At the LDA level, Si replacing Co (SiCo) in tetragonal dicobalt boride (Co2B) (space group I4/mcm) (x_Si = 25%) shows an electronic DOS in a window of about ±0.4 eV centered on the Fermi energy of 0.680 states/eV per atom, a spin polarization ratio near the Fermi energy of -8.79 %, a M_tot per cell of 0.341 μ_B and a maximum local spin moment of 0.171 μ_B.

At the GGA-PBEsol level, the orthorhombic ZnHg4Se4Te(010) surface (space group Imm2) (8.7 Å thick film) shows an EA of 4.60 eV.